We ran r2SCAN meta-GGA on MgBe4SiP2 (R-3m, No. 166) and found that its average volume per atom is 13.6 A^3/atom.
When ScOI (C2/m, No. 12) is calculated with r2SCAN+rVV10, the average volume per atom is 22.3 A^3/atom.
We ran r2SCAN meta-GGA on AuScO2 (P63/mmc, No. 194) and found that its average volume per atom is 13.8 A^3/atom.
We ran r2SCAN+U on BaCoGe2O6 (I4/m) and found that its average volume per atom is 15.5 A^3/atom.